crystal & space group & system & functional & remark & result \\
\hline
Ba2TeSe & P4/mmm & - & MACE-MPA-0+D3(BJ) (machine-learned potential) & - & atomic volume 39.4 Å3/atom \\
TiAl2 & Cmcm & (001) surface, 3.8 Å film & PBEsol & - & surface energy 1.86 J/m2 \\
manganese sulfide (110) & #225 & 10.1 Å film & LDA & - & magnetization M 1.68 μB/atom \\
ordered W0.5Mo0.5O3 & #103 & - & LDA & doubtful & directional harmonic mean hole mass ⟨1/mh*⟩⁻¹ 1.750 m₀ \\
ordered Mg0.75Zn0.25O (11-20) & #166 & 6.0 Å film & PBEsol & - & conduction band minimum below the vacuum level 3.37 eV \\
ScCuS2 & #156 & neutral vacant sulfur site (VS) (3-fold site), 36-atom cell, from the pure elements & PW91 & doubtful: it includes the strain energy of another functional's geometry & defect formation energy 2.81 eV \\
Janus SnSSe & P3m1 & sheet, 4 layers & PBE0@PBE & - & theoretical smallest valence-to-conduction band gap at the same k-point 2.184 eV \\
ordered W0.5Mo0.5Se1.5Te0.5 & #156 & neutral antisite molybdenum on the tellurium sublattice (MoTe) (next to 3 W), 36-atom cell, from the pure elements & MACE-MPA-0 (machine-learned potential) & doubtful: it includes the strain energy of another functional's geometry & defect formation energy 2.44 eV \\